Calculated properties

Task: estimate the r2SCAN result for RuAl2 (Fddd) (+2% biaxial strain in the (001) plane).
Answer: distance from ruthenium to the furthest atom in its first coordination sphere 2.781 angstrom and out-of-plane strain ε⊥ for the (001) orientation -0.960 %